First-principles data

DD-r²SCANH gives beta-selenium dioxide (space group Pmc2_1) a calculated band gap of 6.28 eV.
DD-RSH-CAM gives wurtzite beryllium telluride (+0.75% biaxial strain in the (11-20) plane) a calculated band gap of 3.06 eV. Experimentally, unstrained BeTe (zinc blende, F-43m) has a band gap of 2.8 eV (300 K, indirect, optical reflection).
RS-DDH predicts that ordered AlP0.75As0.25 (space group R3m) (-1.5% biaxial strain in the (0001) plane) has a calculated band gap of 1.96 eV.
DFT-LDA gives Hg2SeTe (space group I-42d) a calculated band gap of 0.00 eV.